DFT results

Within DFT-LDA, SnMoS₂Se₂ [No. 156] (under biaxial strain of +1.6% in the (0001) plane, other dimensions fixed) is found to have a near-Fermi-level density of states (DOS, window half-width ≈ 0.2 eV) of 0.259 states/eV per atom, a strain energy of 5.582 meV per atom and a mean biaxial stress (tension positive) of 2.829 GPa.
Within HSE06@PBE, ordered Ge₀.₂₅Si₀.₇₅O₂ [No. 47] (at 10 GPa) is found to have a theoretical VBM–CBM gap of 6.49 eV.